Q: What does DFT-LDA give for 1L-SnS (SnS-type) (at -4% biaxial strain, in a form that is relaxed from a start with the two planes slid opposite ways, and the metals close together between the chalcogens, on the polar form's lattice) (remark: not checked against measurements; the gap closes, so it's sensitive to the k-mesh; it has no polar well)?
A: The energy relative to the polar phase is 577.46 meV per 4-atom cell.

Q: What does r²SCAN+rVV10 give for a 2D SnGeSeTe sheet with the SnS prototype structure, Ge and Se on the upper face and Sn and Te on the lower face (displacement oriented along the diagonal, cell and atoms relaxed) (remark: not checked against measurements; the gap closes away from the polar form, so it's sensitive to the k-mesh)?
A: The energy relative to the polar phase is 68.53 meV per 4-atom cell.